DFT results

- diffusion of the pair of substitutional S and a vacancy on Al sites along the Σ3 (111)[1-10] symmetric tilt grain boundary in CsCl-type IrAl: RPBE (remark: not checked against measurements) segregation energy from the same defect in bulk IrAl (negative if bound) 0.09 eV
- *CH₃ + *O → *CH₂ + *OH on Rh(111): optB88-vdW//rev-vdW-DF2 (remark: not checked against measurements) reaction energy (each species adsorbed separately) 0.13 eV
- an adlayer of Cp on Ru(0001), 1.02 nm² cell: r2SCAN+rVV10//rev-vdW-DF2 (remark: not checked against measurements) mean formation energy per adsorbate (1.0 per nm², against CH4(g) and H2(g)) 4.03 eV, mean formation energy per adsorbate (2.0 per nm², against CH4(g) and H2(g)) 4.11 eV, mean formation energy per adsorbate (2.9 per nm², against CH4(g) and H2(g)) 4.33 eV, mean formation energy per adsorbate (3.9 per nm², against CH4(g) and H2(g)) 4.55 eV
- gaseous zirconium tetrabromide (ZrBr4), Zr atom (bonded to 4 Br), isolated molecule: r2SCAN ΔSCF on r2SCAN+rVV10 geometries (remark: its lab check passed, but lacked some of these elements; less sure for a transition metal in a compound) core-level Zr 3d5/2 binding-energy shift (relative to Zr bonded to 4 Cl in gaseous ZrCl4) -0.55 eV, initial-state part of the Zr 3d5/2 shift (relative to Zr bonded to 4 Cl in gaseous ZrCl4) -0.09 eV, final-state (screening) part of the Zr 3d5/2 shift (relative to Zr bonded to 4 Cl in gaseous ZrCl4) -0.46 eV
- [Fe(NH₂OH)(H₂O)₅]³⁺ complex in water, octahedral, sextet, ligand bound by 1 O on N, protonated at amine N; ligand, in any protonation state: hydroxylamine: ωB97M-V/SMD//B3LYP-D4 with no outer waters HOMO energy -11.829 eV, LUMO energy (may be a diffuse state) -2.167 eV, continuum solvation energy -1862.5 kJ/mol, dipole moment (about the center of mass) 2.73 D
- cubic Y2O3 [Ia-3], B on O's site: G0W0 from r2SCAN + r2SCAN relaxation energies (remark: the carriers may be the host's own; a charge may not be stable; the host's gap may be too narrow; not converged with the cell's size; not checked against measurements) transition level above valence band (-1/-2) 5.68 eV
- free-standing (01-11) film of 4 cation layers cut from hexagonal (P-3m1) La2O3, hkl relative to a 3.9 Å × 3.9 Å × 6.1 Å cell, unpassivated: r2SCAN+rVV10 (remark: not checked against measurements) mean cation Bader charge in cation layer 1 (counted from the surface, mean of both faces) 2.07 e, mean cation Bader charge in cation layer 2 (counted from the surface, mean of both faces) 2.08 e
- amorphous SiO2 with 4.1 OH per nm², reaction O-H* + HfCp2Me2 → O-Hf(C5H5)2Me* + CH4 (HfCp2Me2 = bis(cyclopentadienyl)dimethylhafnium) at a full inhibitor layer of bis(dimethylamino)dimethylsilane (bound by SiMe2(NMe2)2 + H* → SiC4H12N* + C2H7N; 2.1 per nm²), less one molecule per cell,, 1.45 nm² cell, gas at 10 Pa: transition-state theory on ωB97M-V//r2SCAN+rVV10 (remark: not checked against measurements; one patch of a glass that a learned potential made; the reference layer relaxed to a lower form; the slab has a lower form; with estimated vibrations) Arrhenius activation energy of the reaction from the adsorbed state (250 °C) 0.81 eV, log10 of the rate constant of the reaction from the adsorbed state in s⁻¹ (250 °C) 4.5, log10 of the reverse rate constant in s⁻¹ (250 °C) -10.6, Arrhenius activation energy of desorption of the gaseous product (250 °C) 0.01 eV, log10 of the rate constant of desorption of the gaseous product in s⁻¹ (250 °C) 12.5, log10 of the reaction probability per collision (250 °C) -5.1
- CH₃CCH surface species on an Al₃Ti(110) slab with aluminum termination: rev-vdW-DF2 zero-point energy change on adsorption 0.04 eV, net Bader charge on the adsorbate -2.40 e, work function change on adsorption (one adsorbate per 1.4 nm²) -0.25 eV, highest harmonic wavenumber of the adsorbate 2967 cm-1
- noncentrosymmetric orthorhombic Pca2₁ polymorph of Hf₀.₅Zr₀.₅O₂, one Hf₁₆Zr₁₆O₆₄ quasi-random supercell as a single-domain (111) film, equibiaxial strain of 0%, Voigt axes set with 1 on the long axis and 3 on the polarization vector counted from the fluorite structure: r2SCAN (remark: not checked against measurements) elastic constant C11 374 GPa, elastic constant C22 404 GPa, elastic constant C33 395 GPa, elastic constant C23 130 GPa, elastic constant C13 108 GPa, elastic constant C12 143 GPa
- Ge (Fd-3m) with Al on 0.781% of the Ge sites (3.4×10²⁰ cm⁻³), periodic array of neutral dopants, at the undoped r2SCAN lattice, no spin-orbit coupling, conduction band edge taken at L: TASK on r2SCAN geometries (remark: not checked against measurements) band velocity relative to the undoped band's (corrected for the array's band folding, at the Fermi surface) 0.99, spectral weight kept by the unfolded band (at the Fermi surface) 97 %, share of the band on Al (at the Fermi surface) 0.9 %, share of the band on the replaced atom before doping (at the Fermi surface) 0.8 %
- doubly H-occupied O vacancy in amorphous indium zinc oxide (In/Zn = 1/3), mean of the values at the individual sites: HISS (remark: a learned potential made the glass; not checked against measurements; in r2SCAN it would probably ionise first at some sites; a larger cell would probably lower r2SCAN's barrier at some sites) lowest single-hop barrier (charge 0, from two H on metals to one H on metal and a hydroxyl) 1.52 eV
- splitting of AlH(CH₃)Cl* into AlHCl* and CH₃* on the Al₃Ta(110) surface with aluminum as the outermost layer: optB88-vdW//rev-vdW-DF2 (remark: this method puts whole depositions too far uphill) reaction energy (each species adsorbed separately) 0.70 eV
- a-Al₂O₃ with a surface OH coverage of 7.2 per nm², reaction MoCl5 → MoCl4* + Cl* at a full inhibitor layer of hexafluoroacetylacetone (enol) (bound by Hhfac + OH* → C5HO2F6* + H2O; 2.7 per nm²), A = 1.11 nm², P = 10 Pa: transition-state theory on optB88-vdW//r2SCAN+rVV10 (remark: not checked against measurements; a product has no bond to the surface, and might desorb; a surface atom is drawn up, over an unknown barrier; an unconfirmed saddle; one patch of a glass that a learned potential made; other bonds change too; the slab has a lower form; with estimated vibrations) log10 of the reverse rate constant in s⁻¹ (400 °C) -0.2
- tetragonal (P42/nmc) HfO2 with Ca on 3.12% of the cation sites and compensating vacancies on 1.56% of the O sites, clamped to the polar phase's (111) plane at +2% biaxial strain, in its own lowest orientation, one quasi-random Hf31CaO63 cell: r2SCAN+rVV10 (remark: the tetragonal cell is distorted, and is tetragonal only on average) mean Bader charge of Ca 1.59 e, mean Bader charge of Hf 2.73 e, mean Bader charge of O -1.37 e
- gaseous Mo(NtBu)2Me, name: bis(tert-butylimido)(methyl)molybdenum: ωB97X-D3(BJ) Hirshfeld charge on the Mo atom 0.63 e, Hirshfeld charge on each tert-butylimido ligand -0.22 e, Hirshfeld charge on the methyl ligand -0.19 e, Hirshfeld spin population on the Mo atom 0.96, Hirshfeld spin population on each tert-butylimido ligand 0.01, Hirshfeld spin population on the methyl ligand 0.02